First-principles data

## rock-salt ZrN [Fm-3m]
PET-OMat-S (machine-learned potential) results
bulk modulus K: 239 GPa
measured: bulk modulus 248 GPa

## monoclinic ordered Hf$_{0.25}$Zr$_{0.75}$Si [Pm]
PET-OMAD-S (machine-learned potential) results
bulk modulus K: 137 GPa

## hexagonal Ta$_2$Hf$_3$Si (tantalum hafnium silicide) [P6$_3$/mmc]
PET-OMat-S (machine-learned potential) results
bulk modulus K: 133 GPa

## orthorhombic Ga$_4$P$_2$AsSb [Pmm2]
SevenNet-l3i5 (machine-learned potential) results
bulk modulus K: 61 GPa